Task: estimate the PBEsol + non-self-consistent spin-orbit coupling on rescaled r2SCAN geometries result for a free-standing (112) nanofilm (thickness 1.12 nm) of tetragonal tantalum monoarsenide (space group I4_1md, tetragonal) (10 atomic layers, unlike faces with the top one Ta-terminated, 300 K, current along [11-1]) (remark: not checked against measurements; functionals differ widely on its moments).
Answer: width-normalised Sharvin conductance GSh/W 2.76 G₀/nm, ballistic conductance per unit area 0.191 ×10¹⁵ S/m², ballistic G/A as a fraction of the bulk value 8.26 and σ/σ_bulk (same constant τ) 4.26

Q: What does ωB97M-V//ωB97X-D3(BJ) give for the dissociation of TeHI⁻ into TeH and I⁻ in the gas phase (remark: not checked against measurements)?
A: The fragmentation energy at 0 K is 0.50 eV.